Simulation summary

We ran HISS on H interstitial close to the Si(110)/SiO2 interface (5.2 Å into the amorphous SiO2 from interface 2, bonded to 1 O at charge +1, bonded to 1 Si at charge -1) (remark: one site in one model; one charge is only metastable; a lower state of another sort isn't counted; the same calculation in HSE06 missed its lab check) and found that its transition level above valence band of Si (+1/0) is 1.80 eV.

We ran rev-vdW-DF2 on the band of the bend of OH bonded to Si (mixed with the Si-O stretch of OH bonded to Si; motion of the slab's own bonds; the higher in wavenumber of 2 such; one mode per cell) at the reacting site before the step O-H* + SiMe3Cl → O-SiMe2Cl* + CH4 on amorphous SiO2 surface with 4.1 OH groups per nm² (1.5 nm² cell) (remark: such values missed their lab check in r2SCAN+rVV10; one small patch, and a learned potential made the glass; less sure, as it couples to atoms that were held) and found that its harmonic wavenumber is 852 cm-1.